Zr2Cu2Si2AsP [No. 99], neutral V_As, 32-atom cell, μ_i = μ_i(pure element); DFT (r2SCAN); defect formation enthalpy ΔH_f 2.45 eV